At the DFT-r2SCAN level, a P_B center in RhLiB2 (P-6m2) (1 out of 12) (remark: doubtful: the average over energy may be far from the value at the Fermi level itself, and can even change the other way) shows a density of states within about 0.4 eV of the Fermi energy of 0.341 states/eV per atom.